Computed values

compound & symmetry & lab value & functional & mean linear thermal expansion at 300 K by PBEsol [10⁻⁶/K] & mean linear thermal expansion from 300 to 1000 K by PBEsol [10⁻⁶/K] & mean Grüneisen parameter at 300 K by PBEsol & thermal pressure coefficient at 300 K by PBEsol [MPa/K] \\
\hline
Nd2Zr2O7 & Fd-3m & linear thermal expansion coefficient 10.1 10⁻⁶/K (mean value) & PBEsol, quasi-harmonic to first order & 12.2 & 13.3 & 2.56 & 6.20 \\
Hf$_{2}$SnC MAX phase & P6$_{3}$/mmc, No. 194 & linear thermal expansion coefficient 8.1 10⁻⁶/K (211 MAX phase, polycrystal, dilatometry) & PBEsol, quasi-harmonic to first order & 7.2 & 8.0 & 1.50 & 3.18 \\